Compound & Symmetry & Case & observed & Method & Remark & Result \\
\hline
Ag2HgSiSe3S & Cm & (001) surface & - & r²SCAN & may be polar & surface energy 0.71 J/m² \\
Cu₂ZnSiTe₂Se₂ & C2 & - & - & r²SCAN & - & strength of the strongest infrared line 291 km/mol per formula unit; strength per volume of all the infrared lines 6.90 km/mol per Å³; share of the strongest infrared line in the strength of all 22 %; highest vibration at Γ, without the longitudinal shift 378 cm⁻¹ \\
Cd₄ZnTe₅ & R3m & start: r²SCAN & Cd0.8Zn0.2Te (alloy, F-43m): optical gap = 1.57 eV (300 K, transmission cut-on energy, optical transmission) & GW (G0W0 from r2SCAN) & - & calculated band gap 1.71 eV \\
Cs₂MnSnTe₄ & Fddd & - & - & r2SCAN+rVV10 & - & density 4.81 g/cm³; energy above competing phases 4 meV/atom; cohesive energy 3.14 eV/atom \\